DFT results

With r2SCAN+rVV10, we obtain for Bi2NaS6U (space group No. 146) a valence-band separation E_v1 − E_v2 within the VBM spin channel of 0.11 eV and a magnitude of the VBM offset between spin channels of 0.10 eV.

With r2SCAN, we obtain for Bi2Ti8Zn (space group No. 12) a worst-axis resistivity scaling figure of merit ρ_0 × λ of 68.0 ×10⁻¹⁶ Ω m².

Calculations on Ba2Ni3Fe8Sb2O22 (space group C2/m) with r2SCAN+U yield a Sb quadrupolar coupling constant C_Q (absolute value) of 42.1 MHz and a highest Sb NQR frequency of 12.1 MHz.

Calculations on CaPt8Y3 (space group No. 156) with r2SCAN yield a CIE 1976 lightness of 78, a redness (a*) of 0.00, a b* value of -1 and a CIELAB chroma C* of 1.

With r2SCAN, we obtain for Ca4GeBi (space group C2/c) an average volume per atom of 32 Å³ per atom.

Calculations on Br4HTl3 (space group No. 31) with r2SCAN+rVV10 yield a 6s orbital population per Tl atom (occupied states) of 1.9, a normalized first moment of the occupied Tl 6s projected density of states about the VBM of -3.81 eV, a 6p orbital population per Tl atom (occupied states) of 0.9, a 1s orbital population per H atom (occupied states) of 0.6, a normalized first moment of the occupied H 1s projected density of states about the VBM of -5.78 eV and a 4p orbital population per Br atom (occupied states) of 5.3.

Calculations on Ba2Bi3La4N2 (space group No. 139) with r2SCAN+rVV10 yield a shear modulus of 26.8 GPa, a Young's modulus E of 68.5 GPa, a Poisson's coefficient ν of 0.28, a ρ_calc of 7.04 g/cm³, a B of 51.1 GPa and a universal anisotropy index A^U of 0.77.

With r2SCAN, we obtain for CFePdY2 (space group No. 123) (remark: metallic, and in good metals electrons carry most of the heat) a bulk-to-shear modulus ratio of 1.99, a longitudinal wave speed c_L of 5.27 km s⁻¹, a transverse elastic wave velocity v_t of 2.89 km s⁻¹, an average acoustic velocity of 3.23 km s⁻¹, a Debye temperature of 365 K and a glass limit of κ_lat of 0.89 W/(m K).